Computed values

We ran the RPA on formation and cohesion (on PBEsol's orbitals) on MgBe$_{2}$Nb$_{2}$S$_{6}$ (Pm, no. 6) and found that its formation energy in the random phase approximation is -1.34 eV atom⁻¹.
When Cu3HgF8 (C2/m) is calculated with r2SCAN meta-GGA, the volume per atom is 13 Å³ per atom.
When La$_{3}$Ni$_{8}$ (P$\bar{4}$m2, no. 115) is calculated with r2SCAN meta-GGA, the ρ is 8.12 g cm⁻³, the E$_{coh}$ is 4.66 eV atom⁻¹ and the total DOS at the Fermi energy is 0.753 per eV per atom.
We ran r2SCAN meta-GGA on LiMn$_{2}$Ga$_{2}$As$_{4}$ (C2, no. 5) and found that its net magnetic moment μ is 1.0 μ_B/atom.
We ran r2SCAN meta-GGA on Ba5Nb2O9(O2) (C2) and found that its bulk modulus B$_{0}$ is 75 GPa.
When CsMnI3 (P63/mmc) is calculated with r²SCAN+rVV10, the ρ is 4.83 g cm⁻³, the energy above the convex hull of competing phases is -18 meV/atom and the E$_{coh}$ is 2.96 eV atom⁻¹.
When Ti2TcIn (Fm-3m) is calculated with r2SCAN meta-GGA, the ρ is 7.69 g cm⁻³, the E$_{coh}$ is 4.82 eV atom⁻¹ and the total DOS at the Fermi energy is 0.42 per eV per atom.
We ran r²SCAN+rVV10 on Ra2HgAs2 (Ibam) and found that its formation energy from the elements is -0.9 eV atom⁻¹.
We ran r²SCAN+rVV10 on PbMn2O3(CO3) (R3) and found that its formation energy from the elements is -1.7 eV atom⁻¹.
When KLaP$_{2}$S$_{6}$ (P2$_{1}$, no. 4) is calculated with r2SCAN meta-GGA, the formation energy from the elements is -1.2 eV atom⁻¹.
We ran DFT (PBE) on the (101) face of L10 TiIr and found that its WF is 4.3 eV.
When Cs2CaCl4 (I4/mmm) is calculated with HSEsol, the calculated min. direct gap is 6.52 eV, the ρ is 3.07 g cm⁻³ and the energy above the convex hull of competing phases is 0 meV/atom.